Calculated properties

formula	case	method	remark	ΔE_f w.r.t. 0.75 SrZrO3 + 0.25 SrSnO3 (both perovskite) [meV per formula unit]
perovskite (SrZrO3)_8 containing 2 substitutional Sn at Zr positions	single quasi-random supercell, zero stress	LDA	not checked against measurements	-29.8